perovskite BaTiO₃ with 1 Ti replaced by Si in a supercell of 8 formula units, stress-free, space group Cm, pseudocubic axes a ≤ b ≤ c; PBEsol on r²SCAN+rVV10 geometries (remark: not checked against measurements; functionals give different forms of the perovskite cell); mean Born effective charge of Si along a 4.41 e; mean Born effective charge of Si along b 4.13 e; mean Born effective charge of O along b -2.71 e